{"formula": "monoclinic HfO2", "case": "Ir at the Hf position, net spin 1 μB at charge -4 and 0 μB at charge -5, in a metastable form at charge -5", "xc": "DFT (r2SCAN)", "remark": "one charge is never the lowest (negative U); an unsure charge correction; this method missed its lab check", "trap level Et − Ev (4-/5-) [eV]": 4.43, "trap depth Ec − Et (4-/5-) [eV]": 0.15}
{"formula": "β-SiC", "case": "vacancy–B defect pair (Vac(C)–B(C)), in its lowest form at each charge", "xc": "DD-r2SCAN", "remark": "not checked against measurements", "trap level Et − Ev (0/-) [eV]": 2.27, "pressure coefficient of the energy separation from the VBM up to the (0/-1) level [meV/GPa]": -3, "pressure coefficient of EC − ε(0/-1) [meV/GPa]": 2}